First-principles data

With HSE06, we obtain for a 2D sheet of BiSbTe3 (remark: doubtful) an ionization potential of 5.35 eV.